{"formula": "MnP-type PdSi", "sg": "Pnma", "case": "(100) surface, 8.4 Å film", "xc": "r2SCAN", "remark": "doubtful: it includes the strain energy of another functional's geometry", "surface energy γ [J/m²]": 1.64}